When a Zn atom (bonded to 4 O; 2.98 Å from the defect) at interstitial H (charge -1; as a hydroxyl; nearest metals Ga at 2.5 Å, Ga at 2.5 Å, Zn at 2.6 Å, Zn at 3.0 Å and In at 3.3 Å) in amorphous InGaZnO4 (a-InGaZnO4) is calculated with LAK on r²SCAN geometries (remark: such values missed their lab check; a learned potential made the glass; it may ionize in a larger cell; metals trap two of the electrons, and in HSE06 such forms are almost never as stable as charge +1; includes a lasting rearrangement of the glass), the ⁶⁷Zn quadrupolar coupling constant C_Q is 16.7 MHz.

When C-on-O substitutional defect near the amorphous HfO2/amorphous In2O3 heterointerface (6.4 Å into the amorphous In2O3 from interface 1) is calculated with HISS (remark: one site in one model; shallow levels aren't counted; includes a wider rearrangement of the stack), the thermodynamically stable charge state for all Fermi levels in the gap of amorphous In2O3 is 4 e.

We ran RPBE//r²SCAN+rVV10 on the etch step (*N)2(*NH)Si(SH) + HF(g) → (*N)2SiF(SH) + *NH2 (HF breaking the Si-N back bond (to *NH)) on β-phase Si3N4 (0001) surface functionalized with NH2 at 6.0 groups/nm² and NH at 6.0 groups/nm² (1.50 nm² cell) (remark: not checked against measurements) and found that its pre-reaction adsorption energy (negative = favorable) is -0.40 eV and its reaction energy from separated reactants to product is 1.80 eV.

We ran r2SCAN on Al2O3 (space group R-3c) (corundum-type structure, in shear on (11-20) along [1-100], other stresses relaxed) (remark: not checked against measurements; in r2SCAN an instability sets in before the peak) and found that its shear strain (engineering) at peak stress is 17.5 %.

When gaseous BCl(OEt) (name: chloro(ethoxo)boron) is calculated with ωB97M-V//ωB97X-D3(BJ) (remark: not checked against measurements), the ionization energy without geometry relaxation is 8.08 eV, the adiabatic ionization energy (AIE) is 6.27 eV, the vertical electron affinity EA_v is 0.45 eV, the electron affinity (adiabatic, anion in loosely held pieces) is 1.28 eV and the vertical electron detachment energy of the weakly bound anionic fragment complex is 4.35 eV.

We ran optB88-vdW//rev-vdW-DF2 on PF* on the Mo/N-terminated β-Mo2N(001) surface (remark: the same calculation in rev-vdW-DF2 missed its lab check; some starts fell apart, so it may be short-lived) and found that its formation energy (gas-phase references: HF, PH3, H2) is -2.73 eV.

When the initial uptake of tetrakis(dimethylamido)hafnium after the inhibitor trimethylamine (100 Pa; a full layer wherever it stays) on bare W(110) versus amorphous Si3N4 with 4.3 NH2 and 4.3 NH per nm² (precursor at 10 Pa) is calculated with transition-state theory on r²SCAN+rVV10 (no better than guessing on published processes) (remark: this method missed its lab check on sticking probabilities; first steps on ideal surfaces, not a film's selectivity; one patch of a glass that a learned potential made; the slab has a lower form; this approach missed its lab check on selectivity; uptake on W(110) may be too high), the lg of the substrate-to-substrate uptake rate ratio, W(110) divided by Si3N4, T = 150 °C is -11.5, the lg of the substrate-to-substrate uptake rate ratio, W(110) divided by Si3N4, T = 250 °C is -9.7 and the lg of the substrate-to-substrate uptake rate ratio, W(110) divided by Si3N4, T = 350 °C is -8.3.

We ran r²SCAN on r²SCAN+rVV10 geometries on a Hf atom (in a molecule with no bond to the surface; bonded to 2 Cl and 10 C) of intact adsorbed HfCp2Cl2 on a-SiO2 functionalized with OH at 4.1 groups/nm² (coverage 0.69 per nm²) (remark: one small patch, and a learned potential made the glass; the surface is metastable, as it has a lower form) and found that its ground-state Bader charge of Hf is 2.18 e, its Bader charge on core-ionised Hf, counting the hole's positive charge is 2.06 e and its gain in QTAIM electron population of the adsorbate due to the core hole (exaggerates the charge transfer) is 0.06.